{"formula": "HfTi2O6", "sg": "P42/mnm", "xc": "DFT-r2SCAN", "magnetization M [μB/atom]": 0.0}
{"formula": "Ag16Ga7Al8VS32", "sg": "I-4", "xc": "r2SCANh", "remark": "the magnetic order is undecided", "magnetization M [μB/atom]": 0.0}
{"formula": "Sm10Te19", "sg": "P42/n", "xc": "r2SCAN+rVV10", "remark": "4f moments left out", "magnetization M [μB/atom]": 0.0}
{"formula": "Bi5Ga2O12", "sg": "C2/m", "xc": "DFT-r2SCAN", "remark": "the magnetic order is undecided", "magnetization M [μB/atom]": 0.1}
{"formula": "Sc3PTe3", "sg": "P21/m", "xc": "r2SCAN+rVV10", "magnetization M [μB/atom]": 0.0}
{"formula": "LaSiBO5", "sg": "P31", "xc": "DFT-r2SCAN", "magnetization M [μB/atom]": 0.0}
{"formula": "Ca3LaPd4", "sg": "Amm2", "xc": "DFT-r2SCAN", "magnetization M [μB/atom]": 0.0}
{"formula": "Zn7PdHf8F48", "sg": "R-3", "xc": "PBE0", "remark": "the magnetic order is undecided", "magnetization M [μB/atom]": 0.0}
{"formula": "GdCuSi2", "sg": "Cmcm", "xc": "DFT-r2SCAN", "magnetization M [μB/atom]": 0.0}
{"formula": "NaScP2S6", "sg": "Fdd2", "xc": "DFT-r2SCAN", "magnetization M [μB/atom]": 0.0}
{"formula": "Ta3Hg2N", "sg": "P4132", "xc": "DFT-r2SCAN", "magnetization M [μB/atom]": 0.0}
{"formula": "Mg7GaV8O16", "sg": "P-1", "xc": "DFT-r2SCAN", "magnetization M [μB/atom]": 0.0}